DFT results

Task: estimate the r²SCAN result for Cu₂Ga₄La₃ (C2/m, No. 12).
Answer: product of resistivity and electron mean free path along the least favourable axis 44.5 ×10⁻¹⁶ Ω m²

Task: estimate the r²SCAN result for AuPtY (Cmcm, No. 63).
Answer: product of resistivity and electron mean free path along the least favourable axis 17.1 ×10⁻¹⁶ Ω m²